Simulation summary

Within r2SCAN meta-GGA, the tetragonal V8Zn (101) surface [I4/mmm, tetragonal] (terminated by 3 V over V2Zn) is found to have a work function of 3.58 eV.
A Mg–Mg defect pair (Mg(Ti)–Mg(Ti)) in rutile titanium dioxide was studied in HSE06 hybrid DFT (remark: sensitive to the host's soft mode; the host may rearrange around Mg_Ti–Mg_Ti(0)), where its binding energy (positive if they attract) (Mg_Ti(0) + Mg_Ti(0) → Mg_Ti–Mg_Ti(0)) equals 0.93 eV.
A chemically disordered alloy of BaSrO (Ba fraction 0.246) [Fm-3m, cubic] was studied in r2SCAN meta-GGA, where its volume equals 18.2 Å³/atom.
Within r2SCAN meta-GGA, the tetragonal BaPdAuIn2 (001) surface [P4/nmm, tetragonal] (terminated by Ba over In and, on the other side, terminated by Au over 2 In) is found to have a mean surface energy of 0.84 J/m² and a mean tensile surface stress averaged over directions of -0.4 N/m.